Calculations on Mg6Ga2Ge [#189] with r²SCAN, for the best-conducting or the mean polarisation yield a lowest plasmon energy ħω_p (highest-conductivity or averaged polarization) of 13.18 eV.
With r²SCAN, for the best-conducting or the mean polarisation, we obtain for Rh5Cd2In37 [P422] (wavelength: 633, thickness: 10) a lowest plasmon energy ħω_p (highest-conductivity or averaged polarization) of 12.44 eV.
Calculations on PdIn2Sn2 [P4bm] (wavelength: 532, thickness: 10) with PBE, for the best-conducting or the mean polarisation yield a lowest plasmon energy ħω_p (highest-conductivity or averaged polarization) of 11.93 eV.
Calculations on ThGe2 [#63] with r²SCAN, for the best-conducting or the mean polarisation (remark: above a zero of ε1 at 2.50 eV that is too damped to count) yield a lowest plasmon energy ħω_p (highest-conductivity or averaged polarization) of 15.36 eV.
Calculations on ScGa3Al2 [#123] with r²SCAN, for the best-conducting or the mean polarisation yield a lowest plasmon energy ħω_p (highest-conductivity or averaged polarization) of 15.11 eV.
With r²SCAN, for the best-conducting or the mean polarisation, we obtain for AgBr2 [#12] (wavelength: 633, thickness: 10) a lowest plasmon energy ħω_p (highest-conductivity or averaged polarization) of 3.31 eV and a photon energy at which the interband ε2 reaches 1 for the best-conducting or the mean polarization of 0.93 eV.
With r²SCAN, for the best-conducting or the mean polarisation, we obtain for LiBa4O3 [R-3m] a lowest plasmon energy ħω_p (highest-conductivity or averaged polarization) of 2.09 eV.
Calculations on SrCuSi [#187] with r²SCAN, for the best-conducting or the mean polarisation (remark: above a zero of ε1 at 0.92 eV that is too damped to count) yield a lowest plasmon energy ħω_p (highest-conductivity or averaged polarization) of 3.09 eV.